First-principles data

* MgTiGa₂ (P4/mmm), Sn_{Mg} defect, sublattice concentration 1/8: DFT (PBEsol) substitution energy 0.66 eV
* YPd₄Al₃ (R-3m), Ga_{Al} defect (7-fold site), sublattice concentration 1/12: hybrid DFT (HSE06) substitution energy 0.37 eV
* CsAgSnCl6 (P312), neutral Xe interstitial, 27-atom cell, from the pure elements: DFT (r2SCAN) formation enthalpy 0.47 eV
* YRhAl₅ (P4/mmm), Cd_{Al} defect (12-fold site), doped with 2.5% cadmium: hybrid DFT (HSE06) (remark: doubtful: the k-mesh, or the interpolation on it, may be too coarse) DOS near E_F (about ±0.4 eV) 0.209 states/eV per atom
* TiSn₄S₅Se₅ (Cm), nanosheet, 2 monolayers: r2SCAN+rVV10 calculated band gap 0.45 eV
* Hf₂As (P-62m): TASK calculated band gap 0.00 eV
* USeTe (Pnma): DFT-LDA (remark: doubtful: it includes the strain energy of another functional's geometry) ΔH_f -0.80 eV atom⁻¹
* PbSiGe6 (I-4): PET-OMat-S (machine-learned potential) Debye temperature (elastic) 281.1 K